Calculated properties

Cs4N6BrCl (Cmmm, No. 65) by r2SCAN => energy of mixing from Cs2N3Br and Cs2N3Cl in the P4/mbm structure 1.642 meV/atom